Calculated properties

Compound & Symmetry & Functional & Result \\
\hline
LiNi₃O₄ & I4/mmm, #139 & r2SCAN & volume 8.6 Å³/atom \\
Tl₂CuScBr₆ & Fm3̄m, #225 & r²SCAN+rVV10 & mass per unit volume 5.80 g/cc; cohesive energy per atom 3.39 eV/atom \\
MgSn₂F₆ & P2₁/c, #14 & r2SCAN & net spin moment 0.00 μB per atom \\
BaPtHg & P63/mmc & r²SCAN+rVV10 & mass per unit volume 10.64 g/cc; energy above the convex hull of competing phases 35 meV atom⁻¹; cohesive energy per atom 3.72 eV/atom; density of states at the Fermi level 0.37 per eV per atom \\